Calculated properties

Crystal, Space group, System, Functional, Result
tantalum dioxide, "P-3m1, No. 164", -, SCAN+rVV10, average DOS within approximately ±0.2 eV of the Fermi level 0.698 states/eV per atom; ⟨v_F⟩ 3.151 10⁵ m/s
AgPdZn₃, "C2/c, No. 15", -, DFT-PBEsol, average DOS within approximately ±0.2 eV of the Fermi level 0.285 states/eV per atom
VMoN, "P3m1, No. 156", on the lattice of TiVN, DFT-HSE06, average DOS within approximately ±0.2 eV of the Fermi level 0.579 states/eV per atom; ⟨v_F⟩ 5.893 10⁵ m/s
Fe₅Hf, "Cmmm, No. 65", -, PBEsol+SOC, average DOS within approximately ±0.2 eV of the Fermi level 0.628 states/eV per atom; maximum local spin moment 2.330 μ_B; maximum absolute local orbital moment 0.073 μ_B